{"compound": "reconstructed NH2- and NH-terminated amorphous Si3N4 surface with 1.7 HF/nm² added", "system": "recoil ejection of Si(NH2)2 from the surface, one run with Si(NH2)2 recoiling as a unit at an initial 13.83 eV along the outward normal, bound to the surface by 2 Si–N bonds, its Si starting 1.98 Å below the uppermost atom, 1.16 nm² supercell at 0 K", "method": "r²SCAN molecular dynamics", "remark": "a learned potential made the glass", "peak restoring force F_max on Si(NH2)2 [eV/Å]": 8.01, "vertical displacement of Si(NH2)2 at maximum force [Å]": 0.850, "θ of ejected Si(NH2)2 (from the normal, on clearing the surface) [degrees]": 15, "in-plane centre-of-mass kinetic energy of the Si(NH2)2 group as it comes free [eV]": 0.04, "kinetic energy of the Si(NH2)2 group about its centre of mass as it comes free [eV]": 0.96, "total kinetic energy of the slab atoms at the moment the Si(NH2)2 comes clear [eV]": 3.05}